Within harmonic transition-state theory on r2SCAN+rVV10//rev-vdW-DF2, the reaction SiBr3I* → SiBr2I* + Br* on Si-terminated TiSi(210) (axes b < c < a) (remark: the same calculation in rev-vdW-DF2 missed its lab check on barriers; it probably has a faster way to split; no saddle, as the path falls straight to the products) is found to have a log10 k_fwd (s⁻¹) at 200 °C of 11.8, a log10 k_fwd (s⁻¹) at 300 °C of 11.9, a log10 k_fwd (s⁻¹) at 400 °C of 12.0, a log₁₀(k_−1/s⁻¹), reverse step, per site with θ = 1 for each reacting adsorbate, T = 300 °C of -5.2 and a base-10 logarithm of the reactive sticking coefficient at 300 °C of 0.0. the reaction Ru(tmm)* → Ru(CH2C(CH)CH2)* + H* on Ru(0001) precovered with 11.8 O per nm² (1.02 nm² cell, tmm: trimethylenemethane) was studied in harmonic transition-state theory on rev-vdW-DF2 (remark: this method missed its lab check on clean surfaces' barriers; the layer rearranges into a higher form than its reference, and a lower one may exist), where its log10 k_fwd (s⁻¹) at 200 °C equals -4.1, its log10 k_fwd (s⁻¹) at 300 °C equals -1.2, its log10 k_fwd (s⁻¹) at 400 °C equals 0.8 and its log₁₀(k_−1/s⁻¹), reverse step, per site with θ = 1 for each reacting adsorbate, T = 300 °C equals 7.0.